Calculated properties

crystal; symmetry; case; method; remark; result
spinel Y2CdS4; Fd-3m; (001) biaxial strain, ε_∥ = +1%, ε_⊥ = 0; HSE06@PBE; -; calculated energy band gap 2.14 eV
VZrN2Cl; F222; -; PBEsol+U; -; net magnetic moment μ 0.00 μB per atom
Ta2TiSi6; C222; -2% uniaxial strain along [010]; PBE; -; density of states within about 0.2 eV of the Fermi energy 0.229 states/eV per atom
ZrWC; Ima2; -; PET-MAD-S 1.6 (machine-learned potential); -; atomic volume 13.3 A^3/atom
Al5NP2As2; R3m; -; r²SCAN; -; formation enthalpy -0.62 eV per atom
PbCdGeS4; I-4; (001) in-plane biaxial strain of -1.2%; PBEsol; -; (001) out-of-plane strain 2.630 %
TaSn2S4Se2; P-3m1; -; PBE+D3(BJ); -; "length of lattice vector a 3.608 Å; c lattice constant 17.68 Å; mass density 5.872 g/cm3; average nearest-neighbor distance 2.574 Å"
Pt8In2P; P4/mmm; -; PET-OMAD-S (machine-learned potential); -; "elastic stiffness constant C44 54.15 GPa; Poisson's ratio (Voigt–Reuss–Hill average) 0.371; longitudinal sound speed in the polycrystalline material 4.079 km s⁻¹; polycrystalline shear wave velocity 1.845 km s⁻¹; Debye temperature from elastic wave velocities 247.5 K"
MoWTe4; P-6m2; -; LDA; doubtful; hole effective mass (harmonic mean over directions) 1.200 m₀
ScGa2Al2N5; R3m; -; PBE; -; hole effective mass (harmonic mean over directions) 0.696 m₀
ZnSnF6; Pm; -; revPBE+D3; doubtful: it includes the strain energy of another functional's geometry; formation enthalpy -2.36 eV per atom
LaYPt4Ga4; P4mm; -; PET-MAD-S 1.6 (machine-learned potential); -; atomic volume 19.0 A^3/atom